Simulation summary

r²SCAN predicts that YScRuSi2 (space group I-4m2) has an ε$_2$ at 3 eV excluding the intraband (Drude) term of 16 and an ε$_2$ at 5 eV excluding the intraband (Drude) term of 8.1. r²SCAN predicts that Pd$_9$CuSn$_2$ (space group P4/mmm, tetragonal) has an ε$_2$ at 0.5 eV excluding the intraband (Drude) term of 90, an ε$_2$ at 0.75 eV excluding the intraband (Drude) term of 42, an ε$_2$ at 1 eV excluding the intraband (Drude) term of 36, an ε$_2$ at 1.25 eV excluding the intraband (Drude) term of 41, an ε$_2$ at 1.5 eV excluding the intraband (Drude) term of 38 and an ε$_2$ at 2 eV excluding the intraband (Drude) term of 23. r²SCAN predicts that TiNiAg (space group I4mm, tetragonal) has an ε$_2$ at 0.5 eV excluding the intraband (Drude) term of 11, an ε$_2$ at 0.75 eV excluding the intraband (Drude) term of 24, an ε$_2$ at 1 eV excluding the intraband (Drude) term of 22, an ε$_2$ at 1.25 eV excluding the intraband (Drude) term of 23, an ε$_2$ at 1.5 eV excluding the intraband (Drude) term of 23 and an ε$_2$ at 2 eV excluding the intraband (Drude) term of 17. r²SCAN predicts that FeRhPdCu (space group F-43m, cubic) has an ε$_2$ at 0.5 eV excluding the intraband (Drude) term of 32, an ε$_2$ at 0.75 eV excluding the intraband (Drude) term of 33, an ε$_2$ at 1 eV excluding the intraband (Drude) term of 38, an ε$_2$ at 1.25 eV excluding the intraband (Drude) term of 39, an ε$_2$ at 1.5 eV excluding the intraband (Drude) term of 34 and an ε$_2$ at 2 eV excluding the intraband (Drude) term of 39. r²SCAN predicts that La$_2$Au$_4$Sn$_3$Ge (space group P-4m2, tetragonal) has an ε$_2$ at 3 eV excluding the intraband (Drude) term of 13 and an ε$_2$ at 5 eV excluding the intraband (Drude) term of 6.4. r²SCAN predicts that LaGaSi (space group P63/mmc) has an ε$_2$ at 3 eV excluding the intraband (Drude) term of 13 and an ε$_2$ at 5 eV excluding the intraband (Drude) term of 7.3. r²SCAN gives SrAg$_2$ZnSn (space group Imm2, orthorhombic) an ε$_2$ at 0.5 eV excluding the intraband (Drude) term of 21, an ε$_2$ at 0.75 eV excluding the intraband (Drude) term of 25, an ε$_2$ at 1 eV excluding the intraband (Drude) term of 29, an ε$_2$ at 1.25 eV excluding the intraband (Drude) term of 25, an ε$_2$ at 1.5 eV excluding the intraband (Drude) term of 30 and an ε$_2$ at 2 eV excluding the intraband (Drude) term of 23. r²SCAN predicts that Ba5AgGa2 (space group I4/mcm) has an ε$_2$ at 3 eV excluding the intraband (Drude) term of 5.3 and an ε$_2$ at 5 eV excluding the intraband (Drude) term of 3.8.